First-principles data

* SrSiAs₂ (I-42d): HISS bulk modulus 52 GPa
* ordered Cd₀.₇₅Zn₀.₂₅Se (I-42m): DFT-PBEsol computed smallest direct gap 0.611 eV
* lithium zinc phosphate (I-4): SevenNet-l3i5+D3(BJ) (machine-learned potential) formation energy -2.17 eV per atom
* ordered Mo₀.₇₅W₀.₂₅O₃ (Cm), +2.4% biaxial strain in (001), no Poisson relaxation: LDA+U computed smallest direct gap 1.741 eV
* Ge3Si7 (R3m): DFT-r2SCAN lowest optical phonon at the zone centre (negative if imaginary) 65.96 cm⁻¹
* Ti₂CuPd₅ (I4/mmm), -3.6% biaxial strain in (001), no Poisson relaxation: DFT-PBEsol (remark: doubtful: two programs disagree under PBEsol) net magnetic moment 0.10 μB per atom
* RuTi (R-3m): DFT-HSE06 computed band gap 0.00 eV [experiment: RuTi (B2, Pm-3m): band gap 0 eV (a metal, no gap)]
* FeCuB₂ (Imm2): RPA@r2SCAN (remark: doubtful: it includes the strain energy of another functional's geometry) formation energy 0.31 eV per atom
* ZnPb₃S₂Se₂ (Pmm2): DFT-PBEsol volume 25.1 Å³ per atom
* Si₃CO₈ (C2): TM formation energy -2.32 eV per atom
* TiAg₂Sb (P4/mmm): DFT-HSE06 density of states within about 0.2 eV of the Fermi level 0.434 states/eV per atom, mean Fermi velocity 5.016 10⁵ m/s, shear modulus (Hill average) 40.75 GPa, Young's modulus (Hill average) 108.0 GPa, elastic constant C11 159.4 GPa, elastic constant C12 111.8 GPa
* YTl₂InCl₆ (R3): DFT-HSE06 mean electron effective mass 1.55 electron masses